{"compound": "ZrTiIr4Cu2", "space_group": "P4/mmm", "method": "PBEsol", "average volume per atom [Å3/atom]": 14.1}